r²SCAN shifted to the HSE06 gap run on KEuO2 [P6_3/mmc] finished: direct absorption edge (α = 1 μm⁻¹) = 3.84 eV, theoretical energy difference ΔE (absorption onset minus band gap) = 0.56 eV, direct absorption edge (α = 10 μm⁻¹) = 3.92 eV, direct-transition absorption coefficient α(589 nm) = 0.00 per μm, ideal solar cell efficiency η (thickness L = 0.5 μm, direct absorption) = 0.3 %
HSE06 run on Cs3SrCu2(SCN)7 [I-42m] finished: theoretical Eg = 4.4 eV
r2SCAN run on Ta2Cr3Co [R-3m] finished: volume = 13 Å³/atom
r²SCAN+rVV10 run on NiPtTe4 [P2/m] finished: number of 3d electrons per nickel atom in filled states = 8.8, occupied Ni 3d band center relative to the Fermi level = -2.53 eV, number of 5d electrons per platinum atom in filled states = 8.8, occupied Pt 5d band center relative to the Fermi level = -4.29 eV, number of 5s electrons per tellurium atom in filled states = 1.9, occupied Te 5s band center relative to the Fermi level = -11.90 eV
r2SCAN run on SrIr2GeAs [I4mm] finished: stiffness coefficient c11 = 208 GPa, stiffness coefficient c12 = 81.4 GPa, stiffness coefficient c13 = 55.0 GPa, stiffness coefficient c33 = 64.7 GPa, stiffness coefficient c44 = 27.7 GPa, stiffness coefficient c66 = 93.9 GPa
HSE06 run on K2LiTl3Cl6 [C2/m] finished: theoretical Eg = 4.2 eV
r2SCAN run on Dion–Jacobson CsLaTa2O7 finished: n-type DOS effective mass = 1.3 m₀, effective density of states at the conduction band edge at 300 K = 3.9e+19 per cm³, E_CB2 − E_CB1 = 0.05 eV, mh* = 3.0 m₀, valence band DOS mass = 5.6 m₀, effective density of states at the valence band edge at 300 K = 3.4e+20 per cm³
r²SCAN+rVV10 run on DyAgTe2 [P-42_1m] finished: ratio of bulk to shear moduli (K/G) = 2.03, longitudinal sound velocity = 3.26 km s⁻¹, transverse acoustic velocity = 1.78 km s⁻¹, mean acoustic wave velocity = 1.98 km s⁻¹, Debye temperature θD = 192 K, glass limit of κ_lat = 0.40 W m-1 K-1
r²SCAN+rVV10 run on DySI [Pmmn] finished: electron effective mass = 0.94 m₀
r2SCAN run on SrPdGeSi2 [I4mm] finished: product of resistivity and electron mean free path along the least favourable axis = 23.7 ×10⁻¹⁶ Ω m²
r2SCAN run on Mn5Rh3 [Cmmm] finished: ωp = 3.04 eV, rms Fermi velocity ⟨v_F²⟩^(1/2) = 3.60 ×10⁵ m/s, λ × ρ0 = 21.2 ×10⁻¹⁶ Ω m², plasma frequency along the direction where it is lowest = 2.84 eV, plasma frequency along the direction where it is highest = 3.34 eV, product of resistivity and electron mean free path along the most favourable axis = 17.3 ×10⁻¹⁶ Ω m²
r²SCAN+rVV10 run on YSc2Te4 [Cmcm] finished: local magnetic moment on Sc = 0.07 Bohr magnetons